Calculated properties

Crystal; Symmetry; System; Functional; Distance from Re to its nearest atom (in the bulk, charge -1) [Å]; Löwdin charge of Re (in the bulk, charge -1) [e]
Si; Fd-3m; Re on Si's site at the perfect 60° dislocation, Burgers vector 1/2⟨110⟩, line along ⟨110⟩, glide plane (111), core structure: glide set, with a 5/7 ring and its core atoms paired along the line, one defect per 15.4 Å of line; r²SCAN; 2.34; 0.06